r2SCAN meta-GGA gives Ti5Mn2Ga (I4/mmm) a lightness in the CIE L*a*b* color space of 79, a CIELAB red-green coordinate a* of -2, a yellowness (b*) of 2 and a colour coordinate C* (CIELAB) of 2. r2SCAN meta-GGA predicts that ScZrC (P21/c) has a lightness in the CIE L*a*b* color space of 66, a CIELAB red-green coordinate a* of 2, a yellowness (b*) of 7 and a colour coordinate C* (CIELAB) of 7. r2SCAN meta-GGA gives MgAgZn₂ (No. 59) a lightness in the CIE L*a*b* color space of 89, a CIELAB red-green coordinate a* of -2, a yellowness (b*) of -3 and a colour coordinate C* (CIELAB) of 4. r2SCAN meta-GGA predicts that SrMg5Sn2 (Immm) has a lightness in the CIE L*a*b* color space of 81, a CIELAB red-green coordinate a* of 2, a yellowness (b*) of -5 and a colour coordinate C* (CIELAB) of 5. r2SCAN meta-GGA gives LaMg₃Pt₂ (No. 71) a lightness in the CIE L*a*b* color space of 80, a CIELAB red-green coordinate a* of 1, a yellowness (b*) of 9 and a colour coordinate C* (CIELAB) of 9. r2SCAN meta-GGA predicts that SrMgSn (P-62m) has a lightness in the CIE L*a*b* color space of 81, a CIELAB red-green coordinate a* of 3, a yellowness (b*) of 2 and a colour coordinate C* (CIELAB) of 3. r2SCAN meta-GGA gives VMo4Ir5 (P4/mmm) a lightness in the CIE L*a*b* color space of 83, a CIELAB red-green coordinate a* of -2, a yellowness (b*) of -1 and a colour coordinate C* (CIELAB) of 2. r2SCAN meta-GGA predicts that CaNi₂Ga₂ (No. 129) has a lightness in the CIE L*a*b* color space of 83, a CIELAB red-green coordinate a* of -1, a yellowness (b*) of 8 and a colour coordinate C* (CIELAB) of 8. r²SCAN+rVV10 predicts that Bi₃AuSe₂ (No. 164) has a lightness in the CIE L*a*b* color space of 87, a CIELAB red-green coordinate a* of -1, a yellowness (b*) of 2 and a colour coordinate C* (CIELAB) of 2. r2SCAN meta-GGA predicts that Y2ZrPd9 (P4/mmm) has a lightness in the CIE L*a*b* color space of 81, a CIELAB red-green coordinate a* of -1, a yellowness (b*) of -1 and a colour coordinate C* (CIELAB) of 2. r2SCAN meta-GGA predicts that Ni₁₂GeSi₃ (No. 123) has a lightness in the CIE L*a*b* color space of 86, a CIELAB red-green coordinate a* of -2, a yellowness (b*) of 6 and a colour coordinate C* (CIELAB) of 7. r2SCAN meta-GGA predicts that Y₅CuPb₃ (No. 193) has a lightness in the CIE L*a*b* color space of 75, a CIELAB red-green coordinate a* of 0.00, a yellowness (b*) of -1 and a colour coordinate C* (CIELAB) of 1. r2SCAN meta-GGA gives Ca₂MgNi₂ (No. 15) a lightness in the CIE L*a*b* color space of 81, a CIELAB red-green coordinate a* of 0.00, a yellowness (b*) of 3 and a colour coordinate C* (CIELAB) of 3. r2SCAN meta-GGA gives Ti₂CrRu (No. 123) a lightness in the CIE L*a*b* color space of 79, a CIELAB red-green coordinate a* of -1, a yellowness (b*) of -1 and a colour coordinate C* (CIELAB) of 2. r2SCAN meta-GGA predicts that Y6Ru2Cu (Immm) has a lightness in the CIE L*a*b* color space of 80, a CIELAB red-green coordinate a* of -2, a yellowness (b*) of 0.00 and a colour coordinate C* (CIELAB) of 2. r2SCAN meta-GGA gives SrCa2Zn6 (P6/mmm) a lightness in the CIE L*a*b* color space of 86, a CIELAB red-green coordinate a* of 3, a yellowness (b*) of 1 and a colour coordinate C* (CIELAB) of 3. r2SCAN meta-GGA gives Mg₃Ti₂Al₁₈ (No. 227) a lightness in the CIE L*a*b* color space of 86, a CIELAB red-green coordinate a* of 0.00, a yellowness (b*) of -2 and a colour coordinate C* (CIELAB) of 2. r2SCAN meta-GGA gives Ba2Zr2O5 (P4/mmm) a lightness in the CIE L*a*b* color space of 40, a CIELAB red-green coordinate a* of 8, a yellowness (b*) of -4 and a colour coordinate C* (CIELAB) of 9. r²SCAN+rVV10 predicts that Sr₂RhAs (No. 38) has a lightness in the CIE L*a*b* color space of 74, a CIELAB red-green coordinate a* of -2, a yellowness (b*) of 7 and a colour coordinate C* (CIELAB) of 7. r2SCAN meta-GGA predicts that TmRu₂Ge₂ (No. 139) has a lightness in the CIE L*a*b* color space of 72, a CIELAB red-green coordinate a* of 2, a yellowness (b*) of 3 and a colour coordinate C* (CIELAB) of 4. r2SCAN meta-GGA predicts that SrCa₆Ag₂ (No. 12) has a lightness in the CIE L*a*b* color space of 89, a CIELAB red-green coordinate a* of -1, a yellowness (b*) of 7 and a colour coordinate C* (CIELAB) of 7. r2SCAN meta-GGA predicts that TaIr₂ (No. 65) has a lightness in the CIE L*a*b* color space of 80, a CIELAB red-green coordinate a* of 0.00, a yellowness (b*) of -1 and a colour coordinate C* (CIELAB) of 1. r2SCAN meta-GGA predicts that La₅Ga₂Ge₅ (No. 12) has a lightness in the CIE L*a*b* color space of 77, a CIELAB red-green coordinate a* of 1, a yellowness (b*) of 3 and a colour coordinate C* (CIELAB) of 4. r2SCAN meta-GGA gives Zr6CuBi2 (P-62m) a lightness in the CIE L*a*b* color space of 76, a CIELAB red-green coordinate a* of 1, a yellowness (b*) of 4 and a colour coordinate C* (CIELAB) of 4.